Computed values

As₄Pd₃PtZr₃ (No. 8) was studied in AM05 (remark: doubtful: it includes the strain energy of another functional's geometry), where its energy of mixing from Zr3Pt4As4 and Zr3Pd4As4 in the I-42m structure equals -0.865 meV/atom.